Task: estimate the r2SCAN result for KZn2(BO3)Br2 (space group R32).
Answer: cell volume per atom 22.4 A^3/atom

Q: What does PET-MAD, in a cluster expansion on structures that the potential relaxed and DFT didn't give for LaZn2Al2 (space group I4/mmm) (pair: Al Zn)?
A: The disordering temperature T_dis (MLIP-CE) is 880 K, the antisite fraction at 1000 K from an MLIP-based cluster expansion is 23.6 % and the cluster-expansion ordering energy based on a machine-learned interatomic potential is 43 meV atom⁻¹.

Q: What does HSE06 give for Cs2HfO3 (space group Cmcm)?
A: The computed direct band gap is 5.45 eV.

Task: estimate the PBEsol result for Ti6C (space group R-3m).
Answer: lowest principal resistivity ρ_min at 300 K (phonon scattering only) 46.53 μΩ·cm, electrical resistivity anisotropy ratio (max/min) 3.68, Ziman resistivity ρe-ph at T = 77 K 9.59 μΩ·cm, phonon-limited temperature coefficient of resistivity α (300 K) 0.37 % per K, τ_Drude(300 K) 7.6 fs and PBEsol plasma energy 3.24 eV

Task: estimate the r2SCAN result for NaLaNb4O12 (space group Pm).
Answer: phonon frequency with the largest IR intensity 111 1/cm, maximum IR mode intensity 7385 km/mol per formula unit, summed intensity of all IR-active modes per unit volume 164.13 km/mol per Å³, strength of the most intense infrared absorption line normalised to the summed strength of all lines 19 % and maximum phonon frequency ω_max at the Gamma point (no NAC) 931 1/cm

Q: What does r2SCAN give for PtTlAs (space group P213)?
A: The formation enthalpy is -0.22 eV/atom.

Q: What does r2SCAN+rVV10 give for BaMn2As2 (space group I4/mmm)?
A: The electron DOS mass is 0.62 m_e, the effective electron mass mn* in the direction of lowest mass is 0.28 m_e, the effective electron mass mn* in the direction of largest mass is 0.96 m_e, the energy of the next band above the CBM at the same k-point, relative to the CBM is 0.50 eV, the hole density-of-states effective mass is 1.56 m_e and the hole effective mass in the lightest direction is 0.45 m_e.

Task: estimate the GW (G0W0 from HSE06) result for SrB2C2 (space group I4/mcm) (start: HSE06).
Answer: computed energy band gap 1.07 eV

Task: estimate the HSE06 result for thiogallate-type Hg2GeSe4.
Answer: formation enthalpy -0.32 eV/atom

Task: estimate the HSE06 result for Tl2MoO4 (space group P212121).
Answer: computed direct band gap 4.09 eV and computed SOC-corrected band gap 3.89 eV

Task: estimate the DD-r2SCANH with spin-orbit coupling result for RbAg2PO4 (space group I-42m).
Answer: minimum direct energy gap less the fundamental gap with the dielectric-dependent hybrid DD-r²SCANH 0.98 eV

Task: estimate the r2SCAN+rVV10 result for LiTl2IrCl6 (space group P-3m1).
Answer: cell volume per atom 23.8 A^3/atom